{"formula": "N2 W1 Zn1", "sg": "P6_3mc, #186", "xc": "r2SCAN + spin-orbit coupling", "remark": "The undoped crystal's own electrons and holes change the coefficient by 10 μV/K or more up to 10¹⁹ per cm³ at 300 K, up to 10²⁰ at 600 K and up to 10²⁰ at 900 K, and the second set's often at heavier doping and lower temperature too. Those values, of which some even have their sign reversed, hang on the overlap, and on giving electrons and holes the same relaxation time. r2SCAN can close a real gap. HSE06 gives these bands a gap of 0.35 eV", "undoped Seebeck coefficient (a, 300 K) [μV/K]": -34, "undoped Seebeck coefficient (a, 600 K) [μV/K]": -43, "undoped Seebeck coefficient (a, 900 K) [μV/K]": -44, "undoped Seebeck coefficient (c, 300 K) [μV/K]": -93, "undoped Seebeck coefficient (c, 600 K) [μV/K]": -122, "undoped Seebeck coefficient (c, 900 K) [μV/K]": -122}
{"formula": "Zn2VN3", "sg": "Cmc21", "xc": "r2SCAN + spin-orbit coupling", "undoped Seebeck coefficient (a, 900 K) [μV/K]": 194, "undoped Seebeck coefficient (b, 900 K) [μV/K]": -215, "undoped Seebeck coefficient (c, 900 K) [μV/K]": -516}
{"formula": "TmP5", "sg": "P21/m", "xc": "HSE", "undoped Seebeck coefficient (best conducting, 600 K) [μV/K]": -268, "undoped Seebeck coefficient (best conducting, 900 K) [μV/K]": -225, "undoped Seebeck coefficient (second, 600 K) [μV/K]": -366, "undoped Seebeck coefficient (second, 900 K) [μV/K]": -309, "undoped Seebeck coefficient (third, 600 K) [μV/K]": 114, "undoped Seebeck coefficient (third, 900 K) [μV/K]": 12}
{"formula": "D023 Pd3In", "xc": "r2SCAN + spin-orbit coupling", "remark": "The undoped crystal's own electrons and holes change the coefficient by 10 μV/K or more up to 10²¹ per cm³ at 300 K, up to 10²¹ at 600 K and up to 10²¹ at 900 K, and the second set's often at heavier doping and lower temperature too. Those values, of which some even have their sign reversed, hang on the overlap, and on giving electrons and holes the same relaxation time", "undoped Seebeck coefficient (a, 300 K) [μV/K]": 4, "undoped Seebeck coefficient (a, 600 K) [μV/K]": 1, "undoped Seebeck coefficient (a, 900 K) [μV/K]": -8, "undoped Seebeck coefficient (c, 300 K) [μV/K]": 7, "undoped Seebeck coefficient (c, 600 K) [μV/K]": 0, "undoped Seebeck coefficient (c, 900 K) [μV/K]": -22}